Calculated properties

Q: What does PET-OMAD-S (machine-learned potential) give for Al5Bi2As2Sb (space group R3m) (remark: without LO-TO splitting)?
A: The highest zone-center phonon is 342 cm⁻¹.

Q: What does PET-OMAD-S (machine-learned potential) give for ordered In0.8Al0.2N (space group I-4m2, No. 119)?
A: The lowest optical phonon at the zone centre (negative if imaginary) is 78.20 cm⁻¹.